Simulation summary

When a film, in (10-10) orientation, of ZrN (≈8 Å thick, Zr → Hf substitution at the outermost Zr sites) is calculated with GGA-PBEsol, the D(E) averaged from about 0.2 eV below to about 0.2 eV above E_F is 0.381 states/eV per atom. We ran GGA-PBEsol on the (100) surface plane of In2GaN3 (Cmc2_1, #36) (thickness t = 10.4 Å) and found that its electron affinity (EA) is 4.77 eV. We ran GGA-PBE on ordered W0.5Mo0.5Si2 (Cmmm, #65) and found that its volume is 13.6 A^3/atom. We ran GGA-PBE on neutral v_C (next to 3 Nb and 3 W) in TaNb2WC2 (P3m1, #156) (pure-element reservoirs, 24-atom supercell) and found that its defect formation enthalpy ΔH_f is 2.59 eV. We ran GGA-PBEsol on Mn2SbPSe6 (R3, #146) and found that its D(E) averaged from about 0.2 eV below to about 0.2 eV above E_F is 0.339 states/eV per atom, its spin polarization P close to the Fermi level is 99.00 % and its maximum spin magnetic moment on a single atom is 4.064 μB. We ran GGA-PBE on the (001) surface plane of MnTe2 (Pa-3, #205) (thickness t = 13.4 Å) and found that its slab thickness between the outermost nuclei is 11.87 angstrom and its shortest interatomic distance d_min is 2.671 angstrom. When the (100) surface plane of body-centered tetragonal In (thickness t = 6.7 Å) is calculated with r²SCAN (remark: doubtful), the D(E) averaged from about 0.2 eV below to about 0.2 eV above E_F is 0.574 states/eV per atom. We ran MACE-MPA-0 (machine-learned potential) on Al substituting for Ge in GeSi5 (P-3m1) (1 in 8) and found that its substitution energy is 0.49 eV.